First-principles data

| compound | symmetry | system | theory | E_vac − EF [eV] |
|---|---|---|---|---|
| (010)-oriented Sc7AsS5 surface | No. 63 | top layer half a layer of Sc, then 2 Sc and 2 S | DFT (r2SCAN) | 3.54 |
| CaHfPt2 | P4/mmm | (001) surface, ending in half a plane of Ca over Pt | DFT (r2SCAN) | 2.03 |
| (130)-oriented Sc4C2As surface | No. 63 | top layer As, then Sc | DFT (r2SCAN) | 3.48 |
| (110)-oriented PdGe2 surface | No. 225 | top layer half a layer of PdGe2, then PdGe2 | DFT (r2SCAN) | 4.62 |
| (001)-oriented TbIrSi3 surface | No. 107 | top layer Tb, then Si | DFT (r2SCAN) | 3.44 |
| (110)-oriented Tb4Fe3B6 surface | No. 12 | top layer half a layer of Tb, then 2 B and Tb | DFT (r2SCAN) | 2.88 |
| (001)-oriented Ti4VIn3 surface | No. 123 | top layer Ti, then V | DFT (r2SCAN) | 3.38 |
| (001)-oriented Cu2TiS4 surface | No. 74 | top layer 2 S, then 2 Cu | DFT (r2SCAN) | 6.11 |
| (10-10)-oriented IrGe4 surface | No. 152 | top layer Ge, then Ir | DFT (r2SCAN) | 4.60 |
| (10-11)-oriented SrPtSbO6 surface | No. 149 | top layer O, then O and Sb | DFT (r2SCAN) | 6.33 |
| La3ZnO | Imma | (110) surface, ending in half a plane of O over La | r2SCAN+rVV10 | 3.17 |
| (001)-oriented Ca5MgZn2 surface | No. 140 | top layer Mg, then 2 Ca | DFT (r2SCAN) | 3.31 |
| GdZnIn | P63/mmc | (0001) surface, ending in ZnIn over Gd | DFT (r2SCAN) | 4.24 |
| Co2MnAl | Fm-3m | (111) surface, ending in Co over Al | DFT (r2SCAN) | 4.10 |
| (100)-oriented Ir3Si4 surface | No. 62 | top layer half a layer of Si, then Si and 2 Ir | DFT (r2SCAN) | 4.89 |
| (010)-oriented CuTiSn2S5 surface | No. 36 | top layer Sn, then S, S, TiS and Sn | r2SCAN+rVV10 | 5.11 |
| Zr6GaC4 | Cmcm | (021) surface, ending in Zr over C, C and ZrGa | DFT (r2SCAN) | 3.43 |
| (111)-oriented cubic SrMoO3 surface | No. 221 | top layer SrO3, then Mo | DFT (r2SCAN) | 2.71 |
| FeAl6 | Cmcm | (001) surface, ending in Al over FeAl2 | DFT (r2SCAN) | 4.37 |
| (011)-oriented CaLaIr2Ga surface | No. 44 | top layer half a layer of Ga, then Ir and Ca | DFT (r2SCAN) | 3.64 |
| Heusler Pd2MnAl | Fm-3m | (111) surface, ending in Mn over Pd | DFT (r2SCAN) | 3.66 |
| (001)-oriented Sr10Bi4O3 surface | No. 139 | top layer SrBi, then O | r2SCAN+rVV10 | 2.24 |
| (110)-oriented TaW surface | No. 227 | top layer TaW, then TaW | DFT (r2SCAN) | 4.81 |
| (10-11)-oriented RuNb3S6 surface | No. 182 | top layer S, then Nb, S, S, Nb, S, S, Nb, S and Ru | DFT (r2SCAN) | 4.58 |